Task: estimate the HSE06 (relaxed in HSE06) result for a pair of hydrogen atoms in a single oxygen vacancy in a-InGaZnO4 at a low density of 4.75 g/cm³ (mean over sites) (remark: a learned potential made the glass; not checked against measurements; a larger cell would probably lower r2SCAN's barrier at some sites).
Answer: minimum elementary-step reaction barrier from two metal-coordinated H to H2 (defect charge 0) 1.32 eV and lowest single-hop activation energy E_a for hydroxyl formation by one of two metal-bound H, the other staying on a metal (charge 0) 1.39 eV

Task: estimate the HISS result for interstitial H2 in a-InGaZnO with In:Ga:Zn = 3:1:2 (mean over sites beside voids) (remark: a learned potential made the glass; not checked against measurements).
Answer: barrier height of the easiest single hop taking H2 to one H on metal and an OH group, charge state 0 0.66 eV and barrier height of the easiest single hop of H2 to a new site, charge state 0 0.94 eV

Q: What does hybrid DFT (HSE06) give for an O vacancy with one H inside, in amorphous InZnO (cation ratio In:Zn = 1:5) (mean over 5 sites with 4 Zn around the site) (remark: a learned potential made the glass; not checked against measurements)?
A: The smallest activation energy for an elementary H jump between metal cations, charge state +1 is 1.42 eV.

Q: What does hybrid DFT (HSE06) give for V_O in a-Ga-Zn-O (Ga:Zn = 1:1) (mean over 4 sites with 1 Ga + 2 Zn around the O site) (remark: a learned potential made the glass; not checked against measurements)?
A: The minimum one-hop energy barrier for vacancy migration, charge +2 is 0.73 eV.

Q: What does hybrid DFT (HSE06) give for a-In-Ga-Zn-O (In:Ga:Zn = 1:2:1) containing an H_i defect (mean over 3 sites with 1 Ga around the site) (remark: a learned potential made the glass; not checked against measurements; in r2SCAN it would probably ionise first at some sites; a larger cell would probably lower r2SCAN's barrier at some sites)?
A: The E_a,min of the single hop from H on metal to hydroxyl, q = -1 is 1.36 eV.

Q: What does DD-PBE0 give for an O vacancy holding one H in amorphous Ga2O3 (mean over sites) (remark: a learned potential made the glass; not checked against measurements)?
A: The E_a,min of the single hop from H on metal to hydroxyl, q = +1 is 1.43 eV and the smallest activation energy for an elementary H jump between metal cations, charge state +1 is 1.66 eV.

Task: estimate the hybrid DFT (HSE06) result for interstitial H in amorphous Ga-Zn oxide (Ga:Zn = 5:1) (mean over sites) (remark: a learned potential made the glass; not checked against measurements).
Answer: minimum activation energy for a single proton jump to another O, charge state +1 0.70 eV, smallest activation energy for an elementary H jump between metal cations, charge state -1 0.81 eV and E_a,min of the single hop from H on metal to hydroxyl, q = -1 1.30 eV

Q: What does HSE06 (relaxed in HSE06) give for interstitial H in amorphous In-Ga-Zn oxide (In:Ga:Zn = 1:3:2) (mean over sites) (remark: a learned potential made the glass; not checked against measurements)?
A: The minimum activation energy for a single proton jump to another O, charge state +1 is 0.70 eV.

Task: estimate the DFT (r2SCAN) result for an interstitial H2 molecule in amorphous Ga-Zn oxide (Ga:Zn = 2:1) (mean over sites beside voids) (remark: a learned potential made the glass; not checked against measurements).
Answer: barrier height of the easiest single hop of H2 to a new site, charge state 0 0.79 eV and barrier height of the easiest single hop taking H2 to one H on metal and an OH group, charge state 0 0.75 eV

Q: What does hybrid DFT (HSE06) give for an O vacancy holding two H in amorphous In-Zn oxide (In:Zn = 5:1) (mean over sites) (remark: a learned potential made the glass; not checked against measurements; a larger cell would probably lower r2SCAN's barrier at some sites)?
A: The lowest single-hop activation energy E_a for hydroxyl formation by one of two metal-bound H, the other staying on a metal (charge 0) is 1.08 eV.

Task: estimate the HSE06 (relaxed in HSE06) result for a-In-Zn-O (In:Zn = 1:3) containing an H_i defect (mean over sites) (remark: a learned potential made the glass; not checked against measurements).
Answer: minimum activation energy for a single proton jump to another O, charge state +1 0.61 eV

Task: estimate the hybrid DFT (HSE06) result for V_O in amorphous In-Ga-Zn-O (In:Ga:Zn = 2:3:1 at. ratio) (mean over 3 sites with 1 In + 2 Ga + 1 Zn around the O site) (remark: a learned potential made the glass; not checked against measurements).
Answer: minimum one-hop energy barrier for vacancy migration, charge +2 0.83 eV

Task: estimate the DD-PBE0 result for amorphous In2O3 containing an H_i defect (mean over sites) (remark: a learned potential made the glass; not checked against measurements).
Answer: minimum activation energy for a single proton jump to another O, charge state +1 0.59 eV

Task: estimate the hybrid DFT (HSE06) result for a-Ga-Zn-O (Ga:Zn = 1:2) containing an H_i defect (mean over 3 sites with 1 Ga around the site) (remark: a learned potential made the glass; not checked against measurements; in r2SCAN it would probably ionise first at some sites).
Answer: smallest activation energy for an elementary H jump between metal cations, charge state -1 1.18 eV

Q: What does hybrid DFT (HSE06) give for a-In-Ga-O (In:Ga = 1:2) containing an H_i defect (mean over 6 sites with 1 In + 1 Ga around the site) (remark: a learned potential made the glass; not checked against measurements; in r2SCAN it would probably ionise first at some sites; a larger cell would probably lower r2SCAN's barrier at most sites)?
A: The E_a,min of the single hop from H on metal to hydroxyl, q = -1 is 1.42 eV.

Task: estimate the HISS result for interstitial H in amorphous In-Zn oxide (In:Zn = 1:2) (mean over sites) (remark: a learned potential made the glass; not checked against measurements; in r2SCAN it would probably ionise first at some sites; a larger cell would probably lower r2SCAN's barrier at some sites).
Answer: smallest activation energy for an elementary H jump between metal cations, charge state -1 0.77 eV

Q: What does DD-PBE0 give for an O vacancy holding two H in amorphous In-Ga-Zn oxide (In:Ga:Zn = 4:2:3) (mean over sites) (remark: a learned potential made the glass; not checked against measurements; in r2SCAN it would probably ionise first at some sites; a larger cell would probably lower r2SCAN's barrier at some sites)?
A: The lowest single-hop activation energy E_a for hydroxyl formation by one of two metal-bound H, the other staying on a metal (charge 0) is 1.01 eV.

Task: estimate the DD-PBE0 result for an O vacancy holding two H in amorphous Ga-Zn oxide (Ga:Zn = 1:5) (mean over sites) (remark: a learned potential made the glass; not checked against measurements).
Answer: smallest activation energy for an elementary H jump between metal cations, charge state 0 0.70 eV, lowest single-hop activation energy E_a for hydroxyl formation by one of two metal-bound H, the other staying on a metal (charge 0) 2.03 eV and minimum elementary-step reaction barrier from two metal-coordinated H to H2 (defect charge 0) 1.97 eV

Q: What does hybrid DFT (HSE06) give for V_O in a-In-Ga-O (In:Ga = 1:5) (mean over 13 sites with 3 Ga around the O site) (remark: a learned potential made the glass; not checked against measurements)?
A: The minimum one-hop energy barrier for vacancy migration, charge +2 is 0.73 eV.

Q: What does HSE06 (relaxed in HSE06) give for a-In-Ga-Zn-O (In:Ga:Zn = 2:1:3) containing an H_i defect (mean over sites) (remark: a learned potential made the glass; not checked against measurements; only 10 of 28 sites gave a value; in r2SCAN it would probably ionise first at some sites; a larger cell would probably lower r2SCAN's barrier at most sites)?
A: The E_a,min of the single hop from H on metal to hydroxyl, q = -1 is 1.03 eV.

Task: estimate the hybrid DFT (HSE06) result for an O vacancy holding two H in amorphous In-Zn oxide (In:Zn = 2:1) (mean over sites) (remark: a learned potential made the glass; not checked against measurements; in r2SCAN it would probably ionise first at some sites).
Answer: smallest activation energy for an elementary H jump between metal cations, charge state 0 0.92 eV

Q: What does DD-PBE0 give for an O vacancy binding two H atoms in amorphous In-Ga-Zn-O (In:Ga:Zn = 2:1:1) (mean over sites) (remark: a learned potential made the glass; not checked against measurements; a larger cell would probably lower r2SCAN's barrier at some sites)?
A: The minimum elementary-step reaction barrier from two metal-coordinated H to H2 (defect charge 0) is 1.46 eV.

Task: estimate the hybrid DFT (HSE06) result for V_O in amorphous In-Ga-Zn-O (In:Ga:Zn = 3:2:1 at. ratio) (mean over 3 sites with 1 In + 1 Ga + 1 Zn around the O site) (remark: a learned potential made the glass; not checked against measurements).
Answer: minimum one-hop energy barrier for vacancy migration, charge +2 0.46 eV

Task: estimate the DD-PBE0 result for an O vacancy binding two H atoms in amorphous In-Ga-Zn-O (In:Ga:Zn = 2:1:2) (mean over sites) (remark: a learned potential made the glass; not checked against measurements; a larger cell would probably lower r2SCAN's barrier at some sites).
Answer: lowest single-hop activation energy E_a for hydroxyl formation by one of two metal-bound H, the other staying on a metal (charge 0) 1.29 eV and minimum elementary-step reaction barrier from two metal-coordinated H to H2 (defect charge 0) 1.63 eV